First-principles data

Ti3W2Zn in P4/mmm, (110) surface, 6.7 Å film | WC | electronic density of states near the Fermi level (within about 0.2 eV): 1.305 states/eV per atom
CaMgSb2 in Pmmn, (100) slab, d_slab = 6.5 Å | PET-OMAD-S (machine-learned potential) | surface energy σ: 0.8 J m⁻²
ZrCoHg in P-62m | WC (remark: doubtful: it includes the strain energy of another functional's geometry) | E_f: -0.2 eV atom⁻¹
Nb3VN5 in Cm | DFT-r2SCAN | electronic density of states near the Fermi level (within about 0.4 eV): 0.334 states/eV per atom | energy relative to the composition-weighted average of Nb4N5 and V4N5 in their I4/m forms: 16.75 meV per atom